Crystal, Symmetry, Case, Method, Result
Nb5Te4, I4/m, "(110) surface plane, t_film = 21.8 Å", HSE06, density of states within about 0.2 eV of the Fermi level 0.421 states/eV per atom
Co3Al, P-6m2, "(11-20) surface plane, t_film = 5.1 Å", WC, density of states within about 0.2 eV of the Fermi level 1.067 states/eV per atom; spin polarisation near the Fermi level -59.58 %; largest spin moment on one atom 1.833 μB